Simulation summary

Formula & Symmetry & Theory & Remark & E$_f$ [eV per atom] & experiment \\
\hline
Fe$_9$Co$_2$Ni & P4/mmm & SevenNet-0 (machine-learned potential) & - & -0.10 & - \\
cadmium nitride (Cd$_3$N$_2$) & C2/m & r²SCAN & - & 0.48 & Cd3N2 (anti-Tl2O3 type, Ia-3): formation enthalpy 162 kJ/mol, or 0.336 eV/atom \\
Fe$_2$Pt$_7$ & Fmmm & GGA-PBEsol & - & -0.17 & - \\
Cr$_5$Rh & P4/mmm & r²SCAN & doubtful & 0.03 & - \\
ordered Cs$_{0.75}$K$_{0.25}$O$_2$ & C2 & GGA-PBEsol & - & -0.85 & - \\
Fe$_3$Co$_4$Si & I4/mmm & r²SCAN & - & -0.30 & - \\
Nb$_2$CoIrNi$_8$ & P$\bar{4}$m2 & OFR2 & doubtful: it includes the strain energy of another functional's geometry & -0.23 & - \\
Rb$_2$LiBiF$_6$ & Fm$\bar{3}$m & r²SCAN & - & -2.86 & - \\